Calculated properties

[PBEsol (partly with r2SCAN force constants) + T-matrix and Boltzmann transport] wurtzite AlN (space group P63mc), Si on N's site, charge +1, 2 unpaired electrons, no free-carrier scattering, 1e20 defects/cm³, 300 K, relaxation-time approximation (remark: the same calculation in r2SCAN missed its lab check on dopants that give free carriers; the defect's scattering is probably a little low; leaves out scattering by the defect's spin or reorientation; from a small supercell, whose images affect the defect strongly; sensitive to a small gap between the defect's levels): frequency below which phonons contribute 50% of κL = 7.1 THz, phonon mean free path at 50% cumulative thermal conductivity = 28 nm
[HSE06] GaP, Zr_Ga, minimum-energy configuration at every charge state (remark: not checked against measurements): relaxation volume ΔV_rel of the 0 charge state = 12.8 Å^3, biaxial strain coefficient of the defect formation energy ((001) plane, tensile positive), lowest value over all orientations, charge state 0 = -96 meV/%, (dE_f/dε_∥)_max over orientations, (001) biaxial strain, tension positive, q = 0 = -48 meV/%, strain sensitivity of the defect formation energy under [110] uniaxial tensile stress, signed minimum over orientations (q = 0) = -47 meV/%, highest slope of formation energy vs. tensile strain among defect orientations, uniaxial stress along [110], charge 0 = -23 meV/%
[r2SCAN molecular dynamics] F-terminated Si(100)-(2×1) (one F per dimer atom), one impact of a neutral 25 eV F atom, normal incidence, impact parameter 1.31 Å to Si (2.5 Å below the top) and 0.63 Å to another Si (3.9 Å below the top), slab at 0 K, at the instant of peak force on the projectile (remark: the slab is thin for this impact; one trajectory, not a mean): projectile position along the inward surface normal, with the highest host atom as zero = 2.94 Å
[r2SCAN+rVV10] shorted PbZr0.5Ti0.5O3-based FeCAP (P4mm phase, (001) orientation) with Rh(001) electrodes, 16 cation planes thick, ending in (Zr,Ti)O2 below and PbO above, ordered alloy, fcc Rh strained to fit the film, single domain, polarized away from the top interface, at the interface that the polarization points away from (remark: not checked against measurements; the electrode is strained by up to 6.0%; an interface reacted): N_contacts/A for O(film)–Rh(electrode) = 15.7 per nm², d_min(O_film–Rh_electrode) = 1.97 Å, mean interfacial bond length between film O and electrode Rh = 2.14 Å, N_contacts/A for Pb(film)–Rh(electrode) = 12.6 per nm², d_min(Pb_film–Rh_electrode) = 2.96 Å, mean interfacial bond length between film Pb and electrode Rh = 3.01 Å